Calculated properties

* Zr4N3 (space group Pm-3m, no. 221): r2SCAN meta-GGA (remark: the magnetic order is undecided) magnetization M 0.1 μB/atom
* PbS (space group P4/nnc): optB86b-vdW magnetization M 0.0 μB/atom